Computed values

r2SCAN predicts that a Zn atom (neighbours O at 1.89, 1.91, 1.98 and 2.38 Å; nearest metal Ga at 2.79 Å; 2.49 Å from the defect) at an O vacancy (charge +2; the missing O was bonded to 4 Zn; nearest metals Zn at 2.2 Å, Zn at 2.5 Å, Zn at 2.6 Å, Ga at 3.3 Å and Ga at 3.6 Å) in amorphous InGaZnO_x (In/Ga/Zn molar ratio 1/1/2) (remark: not checked against measurements; a learned potential made the glass; without the cell's charged background, about 0.2 eV higher per unit of positive charge; with the core hole its sign may differ) has an initial-state Zn 1s binding-energy shift (relative to its element's mean in the defect-free film) of 0.89 eV and an initial-state Zn 1s binding-energy shift (relative to the same atom without the defect) of 0.85 eV.

r2SCAN on HSE06 geometries gives interstitial ruthenium in sapphire (Al2O3) (charge +1, spin 1/2, about Ci symmetry, nucleus: Ru with 6 O at 2.08 to 2.23 Å and 2 Al at 2.23 to 2.24 Å, part of the defect and with the most spin) a net spin on the atom (in its Voronoi cell) of 0.759 electrons.